Formula, Symmetry, Method, Shear modulus μ [GPa], E-modulus [GPa]
Ru15InB24, P3m1, r2SCAN, 163, 414
Sr24Hf3TcO32, Pm-3m, r2SCAN, 58, 145
AgBaTeF, P4/nmm, r²SCAN+rVV10, 18, 49
ScLiTeSe, P3m1, r²SCAN+rVV10, 12, 33
SrIr2Ge2, I4/mmm, r²SCAN+rVV10, 77, 187
TiBaTeO₆, P3̄1c, r2SCAN, 41, 108
NaCaSiO3(OH), P21, r2SCAN, 48, 122
InCu₆O₈, Fm3̄m, r2SCAN, 42, 115
ZnPt₆Ta, Fm3̄m, r2SCAN, 106, 279
Sc₂GeS, I4₁/amd, r2SCAN, 59, 146
V₃Th₂KO₁₂, C2/c, r²SCAN+U, 35, 90
Cd2Ta2O7, Fd-3m, r2SCAN, 94, 239
Mn₄SbAs₃, P6̄m2, r2SCAN, 38, 95
SnNbZr, I4/mmm, PBEsol, 43, 117
trimanganese silicide, I4/mmm, r2SCAN, 101, 247
CaLaMg, P4/nmm, r²SCAN+rVV10, 17, 42
Co₃Fe, Fm3̄m, r2SCAN, 104, 267
Pd₉Ta₂Zr, I4/mmm, r2SCAN, 86, 228
Bi₂Zr, Pnnm, r²SCAN+rVV10, 44, 111
bismuth manganite, C2/c, r²SCAN+U, 58, 148
Ni₅SnO₁₀B₂, Pnma, r²SCAN+U, 83, 215
ZnMg₄Ca, Pmma, r2SCAN, 20, 50
Y₆C₂N, C2/m, LDA, 28, 75
Ni₇Re₃, C2/m, r2SCAN, 105, 278